Simulation summary

ScGa2AlO6 [R-3]
functional: MACE-MPA-0 (machine-learned potential)
VRH shear modulus G: 90.88 GPa
Young's modulus (Voigt–Reuss–Hill average): 229.7 GPa
C11: 347.3 GPa
C12: 133.0 GPa
C13: 69.88 GPa
C33: 254.0 GPa

Sn4SSe7 [#156]
functional: HSE06+D3(BJ)
remark: doubtful: it includes the strain energy of another functional's geometry
enthalpy of formation: -0.45 eV/atom

Hf5Se [#12], using the Hf5Te cell parameters
functional: HSE06
DOS within ~0.2 eV of EF: 0.545 states/eV per atom

Mg2ScZn6 [#191]
functional: PBEsol
DOS within ~0.2 eV of EF: 0.498 states/eV per atom
VRH shear modulus G: 35.92 GPa
Young's modulus (Voigt–Reuss–Hill average): 92.45 GPa
C11: 145.3 GPa
C12: 53.47 GPa
C13: 42.43 GPa